1. AuHfIrPt [No. 47]: optB88-vdW formation energy from the elements -0.7 eV atom⁻¹
2. Cl$_{6}$NaRbSn$_{2}$ [No. 146]: AM05 (remark: doubtful: it includes the strain energy of another functional's geometry) formation energy from the elements -1.3 eV atom⁻¹
3. Ta2GaB [R3m]: PET-OMAD-S (machine-learned potential) formation energy from the elements -0.5 eV atom⁻¹
4. In$_{2}$MgO$_{6}$Zn$_{2}$ [No. 160]: r2SCAN meta-GGA formation energy from the elements -1.9 eV atom⁻¹
5. Ca$_{3}$F$_{3}$N [No. 221]: DFT (PBEsol) formation energy from the elements -2.9 eV atom⁻¹
6. BrCs$_{6}$H$_{4}$I [No. 12]: MACE-MPA-0 (machine-learned potential) formation energy from the elements -0.7 eV atom⁻¹
7. RuW3O8 [Immm]: r2SCAN meta-GGA formation energy from the elements -1.9 eV atom⁻¹
8. Ni$_{2}$PdPtSi$_{2}$ [No. 99]: MACE-MPA-0 (machine-learned potential) formation energy from the elements -0.6 eV atom⁻¹